Calculated properties

When Sn6Pb5Si5 in P3m1 is calculated with MACE-MPA-0 (machine-learned potential), the ΔE$_{f}$ is 0.3 eV per atom.
When triclinic C$_{3}$H$_{6}$Cl$_{6}$Si$_{3}$ in P$\bar{1}$ (at a pressure of 0.5 GPa) is calculated with DD-RSH-CAM, the calculated band gap is 8.6 eV.
We ran r²SCAN+rVV10 on rhombohedral SnCd$_{4}$Se$_{4}$Te in R3m (using the SnGe$_{4}$Se$_{4}$Te cell parameters) and found that its density of electronic states g(E) within roughly 0.2 eV on either side of the Fermi level is 0.131 states/eV per atom.
When WIr2Co in I4/mmm (spins parallel) is calculated with MS1 (remark: doubtful), the cell volume per atom is 14 A^3/atom.
We ran DFT-r2SCAN on orthorhombic MnPd$_{5}$ in Amm2 (-0.75% axial strain in the [100] direction) (remark: doubtful: the result may have an error that comes from the set-up or the analysis) and found that its largest atomic spin magnetic moment is 4.307 μ_B.
We ran DFT-HSE06 on trigonal MgSnZnSe$_{3}$ in P3m1 (remark: doubtful: it includes the strain energy of another functional's geometry) and found that its ΔE$_{f}$ is -0.7 eV per atom.
When rhombohedral HfNb$_{3}$O$_{8}$ in R$\bar{3}$m (under biaxial strain of +2% in the (0001) plane) is calculated with DFT (LDA), the density of electronic states g(E) within roughly 0.4 eV on either side of the Fermi level is 0.638 states/eV per atom.
We ran rVV10 on monoclinic ReOF$_{4}$ (rhenium(VI) oxytetrafluoride) in C2/c (remark: doubtful: two programs disagree under rVV10) and found that its largest atomic spin magnetic moment is 0.430 μ_B.